With PBEsol, we obtain for LiPbIrH$_{6}$ (F$\bar{4}$3m) a volume of 10.5 Å³/atom.
With rVV10, we obtain for Ga2Al2TeSe5 (Cm) a volume of 25.0 Å³/atom.